Computed values

amorphous multicomponent oxide with In, Ga and Zn cations in a mole ratio of 5:1:3, Ga atom (bonded to 4 O at 1.82 to 1.88 Å) (the lower in coupling of 2 such), pristine, quenched model 1 by HSE06 on r2SCAN geometries (remark: such values missed their lab check; a learned potential made the glass) -> quadrupole coupling C_Q of ⁷¹Ga -14.0 MHz
InGaZnO4 with an amorphous structure, Ga atom (bonded to 4 O; 3.28 Å from the defect) at an O vacancy holding one H (charge -1; as H on metal; the missing O was bonded to 1 In, 1 Ga and 2 Zn; nearest metals Zn at 1.9 Å, Zn at 2.1 Å, In at 2.7 Å, Ga at 2.7 Å and Zn at 3.1 Å) by HSE06 on r2SCAN geometries (remark: such values missed their lab check; a learned potential made the glass; metals trap two of the electrons, and in HSE06 such forms are almost never as stable as charge +1) -> quadrupole coupling C_Q of ⁷¹Ga 17.2 MHz
amorphous In-Ga-O with In:Ga = 1:1, Ga atom (bonded to 4 O at 1.81 to 1.89 Å), pristine, quenched model 3 by LAK on r2SCAN geometries (remark: such values missed their lab check; a learned potential made the glass) -> quadrupole coupling C_Q of ⁷¹Ga -21.3 MHz
amorphous multicomponent oxide with In, Ga and Zn cations in a mole ratio of 1:3:2, Ga atom (bonded to 4 O at 1.81 to 1.94 Å), pristine, quenched model 4 by r2SCAN (remark: such values missed their lab check; a learned potential made the glass) -> quadrupole coupling C_Q of ⁷¹Ga 26.8 MHz, field-gradient asymmetry η 0.45
Ga2O3 with an amorphous structure, Ga atom (bonded to 4 O; 3.45 Å from the defect) at an O vacancy holding one H (charge -1; as H on metal; the missing O was bonded to 3 Ga; nearest metals Ga at 1.5 Å, Ga at 1.7 Å, Ga at 2.2 Å, Ga at 2.9 Å and Ga at 3.4 Å) by HSE06 on r2SCAN geometries (remark: such values missed their lab check; a learned potential made the glass; metals trap two of the electrons, and in HSE06 such forms are almost never as stable as charge +1; includes a lasting rearrangement of the glass) -> quadrupole coupling C_Q of ⁷¹Ga -23.6 MHz
amorphous In-Ga-O with In:Ga = 1:2, Ga atom (bonded to 4 O; to 5 O without the defect; 3.70 Å from the defect) at interstitial H (charge -1; as H on metal; nearest metals In at 1.8 Å, Ga at 2.1 Å, Ga at 3.1 Å, Ga at 3.4 Å and Ga at 3.7 Å) by LAK on r2SCAN geometries (remark: such values missed their lab check; a learned potential made the glass; usually not the lowest form at this charge) -> quadrupole coupling C_Q of ⁷¹Ga -22.1 MHz
amorphous In-Ga-Zn oxide (In:Ga:Zn = 2:1:1), Ga atom (neighbours O at 1.82, 1.83, 1.86 and 1.92 Å; nearest metal Zn at 3.03 Å; 2.09 Å from the defect) at an O vacancy (charge +2; the missing O was bonded to 1 In, 2 Ga and 1 Zn; nearest metals Ga at 2.1 Å, Ga at 2.2 Å, In at 2.7 Å, Ga at 3.0 Å and Zn at 3.1 Å) by LAK on r2SCAN geometries (remark: such values missed their lab check; a learned potential made the glass; includes a lasting rearrangement of the glass) -> quadrupole coupling C_Q of ⁷¹Ga 12.1 MHz, field-gradient asymmetry η 0.55
amorphous multicomponent oxide with In, Ga and Zn cations in a mole ratio of 1:3:6, Ga atom (bonded to 4 O; 2.40 Å from the defect) at interstitial H (charge -1; as H on metal; nearest metals Zn at 1.6 Å, Ga at 2.4 Å, Zn at 2.8 Å, Zn at 2.9 Å and Zn at 3.0 Å) by r2SCAN (remark: such values missed their lab check; a learned potential made the glass; usually not the lowest form at this charge; the sign means little, as η is near 1) -> quadrupole coupling C_Q of ⁷¹Ga -17.8 MHz, field-gradient asymmetry η 0.91